{"compound": "Co2Ag2Cu3", "space_group": "C2/m", "method": "PBEsol+DMFT", "largest screened d-shell local moment in the paramagnetic phase [Bohr magnetons]": 1.227, "largest instantaneous d-electron local moment [Bohr magnetons]": 1.703, "effective mass enhancement": 3.925}
{"compound": "HfNbMn2 intermetallic", "space_group": "#225", "system": "Mn(Hf)^0 center, 32-atom host supercell", "method": "PBEsol+DMFT", "largest screened d-shell local moment in the paramagnetic phase [Bohr magnetons]": 1.714, "largest instantaneous d-electron local moment [Bohr magnetons]": 2.654}
{"compound": "lacunar spinel AlV4S8", "space_group": "#216", "system": "Se(S) center (4-fold site), site fraction 1/16", "method": "PBEsol+DMFT", "largest screened d-shell local moment in the paramagnetic phase [Bohr magnetons]": 0.947, "largest instantaneous d-electron local moment [Bohr magnetons]": 2.017}
{"compound": "Mn3Ti3SiAs2", "space_group": "#189", "system": "P(As) center, site fraction 1/6", "method": "PBEsol+DMFT", "largest screened d-shell local moment in the paramagnetic phase [Bohr magnetons]": 1.438, "largest instantaneous d-electron local moment [Bohr magnetons]": 2.432}
{"compound": "Ti2V3Si4", "space_group": "P21/c", "method": "PBEsol+DMFT", "largest screened d-shell local moment in the paramagnetic phase [Bohr magnetons]": 0.193, "largest instantaneous d-electron local moment [Bohr magnetons]": 1.857, "effective mass enhancement": 1.207}
{"compound": "MgFeRhPt intermetallic", "space_group": "#216", "system": "(110) surface plane, thickness t = 8.6 Å", "method": "PBEsol+DMFT", "largest screened d-shell local moment in the paramagnetic phase [Bohr magnetons]": 2.925, "largest instantaneous d-electron local moment [Bohr magnetons]": 3.052}
{"compound": "ruthenium silver oxide RuAgO4", "space_group": "#15", "system": "Co(Ru) center, site fraction 1/4", "method": "PBEsol+DMFT", "largest screened d-shell local moment in the paramagnetic phase [Bohr magnetons]": 0.171, "largest instantaneous d-electron local moment [Bohr magnetons]": 1.676}
{"compound": "TiCoPdGa", "space_group": "F-43m", "system": "Ir substituting for Co, 1 in 8", "method": "PBEsol+DMFT", "largest screened d-shell local moment in the paramagnetic phase [Bohr magnetons]": 0.860, "largest instantaneous d-electron local moment [Bohr magnetons]": 1.582}
{"compound": "Sr2PbO4-type manganese orthogermanate (010) surface", "system": "thickness t = 9.3 Å", "method": "PBEsol+DMFT", "remark": "not the ground state", "largest screened d-shell local moment in the paramagnetic phase [Bohr magnetons]": 4.836, "largest instantaneous d-electron local moment [Bohr magnetons]": 4.852}
{"compound": "MnFe3Au8Zn4", "space_group": "Pm-3m", "method": "PBEsol+DMFT", "largest screened d-shell local moment in the paramagnetic phase [Bohr magnetons]": 3.659, "largest instantaneous d-electron local moment [Bohr magnetons]": 3.759}
{"compound": "delafossite silver indium oxide", "space_group": "#166", "system": "Fe(In) center, 25% Fe doping", "method": "PBEsol+DMFT", "largest screened d-shell local moment in the paramagnetic phase [Bohr magnetons]": 4.745, "largest instantaneous d-electron local moment [Bohr magnetons]": 4.770}
{"compound": "barium scandium iron oxide Ba3ScFe2O9", "space_group": "#164", "method": "PBEsol+DMFT", "largest screened d-shell local moment in the paramagnetic phase [Bohr magnetons]": 3.414, "largest instantaneous d-electron local moment [Bohr magnetons]": 3.621}